{"compound": "Ge4Pd7PtSi4", "space_group": "Pm", "method": "GGA-PBE", "remark": "doubtful: it includes the strain energy of another functional's geometry", "ΔH_mix relative to Pt2GeSi (Pm) and Pd2GeSi (Pm) [meV/atom]": -2.634}
{"compound": "AgCu", "space_group": "C2/m", "method": "MACE-MPA-0 (machine-learned potential)", "mean atomic volume [Å³/atom]": 15}
{"compound": "ordered Sc0.8Al0.2N", "space_group": "I4/mmm", "system": "(110) surface, thickness t = 8.9 Å", "method": "GGA-PBE", "E_surf [J/m^2]": 1.0}
{"compound": "C2INb3", "space_group": "P-3m1", "method": "GGA-PBEsol", "a-axis lattice constant [Å]": 3.246, "lattice parameter c [Å]": 9.445}
{"compound": "δ′-niobium nitride", "method": "GGA-PBEsol", "remark": "doubtful: it includes the strain energy of another functional's geometry", "E_f [eV atom⁻¹]": -1.4, "lab value": "NbN (phase not stated): formation enthalpy = -56.2 kcal/mol (298 K)"}
{"compound": "AuK3Si4", "space_group": "Pmmn", "method": "r²SCAN", "mean atomic volume [Å³/atom]": 29}
{"compound": "GaP3O9 (gallium metaphosphate)", "space_group": "Cc", "method": "r2SCAN+D3(BJ)", "hole eff. mass (directional harmonic avg.) [m_e]": 3.720}
{"compound": "MoN4Nb2Ti", "space_group": "P-3m1", "system": "neutral Nb on the Mo site, 32-atom simulation cell", "method": "GGA-PBE", "mean density of states in a window of roughly ±0.4 eV centred on EF [states/eV per atom]": 0.389}
{"compound": "ordered ZrS1.5Se0.5", "space_group": "P3m1", "system": "neutral S-site vacancy (site 2 of 3), 24-atom simulation cell", "method": "HSE06", "remark": "doubtful: the moment doesn't fit the electron count, so bands are partly filled on this k-mesh", "calculated highest occupied to lowest unoccupied eigenvalue gap [eV]": 0.000, "total spin moment per cell [μ_B]": 1.495, "largest single-site spin moment (m_max) [μ_B]": 0.178}
{"compound": "YCl (yttrium monochloride)", "space_group": "R-3m", "system": "2D form, 3 ML", "method": "LDA", "mean density of states in a window of roughly ±0.2 eV centred on EF [states/eV per atom]": 1.568}
{"compound": "Bi2Te3 (bismuth telluride)", "space_group": "R-3m", "system": "2D form, 1L", "method": "r2SCAN+rVV10", "ionization potential (IP) [eV]": 5.6, "lab value": "Bi2Te3 (R-3m): ionisation energy = 5.3 eV (photoemission threshold)"}
{"compound": "TaSi2 (tantalum disilicide)", "space_group": "P3212", "system": "Al at the Si position, 1 out of 18", "method": "GGA-PBEsol", "substitution energy E_sub [eV]": 0.3}
{"compound": "marcasite FeTe2", "space_group": "Pnnm", "method": "r²SCAN", "remark": "doubtful: it includes the strain energy of another functional's geometry", "E_f [eV atom⁻¹]": -0.1, "lab value": "formation enthalpy = -17.3 kcal/mol (ε, 298 K)"}
{"compound": "O4TiV", "space_group": "Cmmm", "system": "neutral H interstitial, 24-atom simulation cell", "method": "r²SCAN", "mean density of states in a window of roughly ±0.4 eV centred on EF [states/eV per atom]": 0.286, "spin polarization ratio near the Fermi energy [%]": 99.58, "total spin moment per cell [μ_B]": 5, "largest single-site spin moment (m_max) [μ_B]": 1.194}
{"compound": "SnC (tin carbide)", "space_group": "R3m", "system": "neutral Sn-site vacancy (site 2 of 4), 32-atom simulation cell", "method": "GGA-PBEsol", "average outward breathing displacement of the defect's nearest neighbours [Å]": 0.167, "largest atomic shift in the host crystal [Å]": 0.227}
{"compound": "TiNbCN", "space_group": "P3m1", "method": "GGA-PBEsol", "a-axis lattice constant [Å]": 2.962, "lattice parameter c [Å]": 5.527}
{"compound": "RuSeTe", "space_group": "Pmn21", "system": "(100) surface, thickness t = 3.9 Å", "method": "GGA-PBE", "average nearest-neighbor distance ⟨dNN⟩ [Å]": 2.403, "film thickness measured between the outermost atomic centers [Å]": 2.716, "minimum distance between any two atoms [Å]": 2.342}
{"compound": "In3O6Sc", "space_group": "R3", "system": "neutral In-site vacancy (site 1 of 3), 30-atom supercell, referenced to the pure elements", "method": "LDA", "remark": "doubtful: it includes the strain energy of another functional's geometry", "formation energy [eV]": 8.9}
{"compound": "MoSi6W2", "space_group": "Fmmm", "system": "In at the Si position (next to 3 Mo, 5 Si and 2 W), 1 out of 18", "method": "GGA-PBEsol", "substitution energy E_sub [eV]": 2.4}
{"compound": "cubic CsPbCl3", "space_group": "Pm-3m", "method": "r2SCAN+D3(BJ)", "calculated band-gap energy [eV]": 2.0}
{"compound": "perovskite barium stannate", "system": "La at the Ba position, 1 out of 8", "method": "GGA-PBEsol", "a-axis lattice constant [Å]": 4.147, "average distance from the impurity site to the 12 nearest atoms [Å]": 2.814, "change in average atomic volume [%]": 0.896}
{"compound": "zincblende indium antimonide", "system": "(110) surface, thickness t = 7.0 Å", "method": "PBE+D3", "EA [eV]": 4.3, "lab value": "electron affinity = 4.59 eV (single crystal, (110) face, photoelectric threshold minus gap)"}
{"compound": "CoPd", "space_group": "R-3m", "method": "GGA-PBE", "mean atomic volume [Å³/atom]": 13}
{"compound": "As3Ga2In3P2", "space_group": "R3m", "system": "(11-20) surface, thickness t = 8.2 Å", "method": "HSE06", "EA [eV]": 3.6}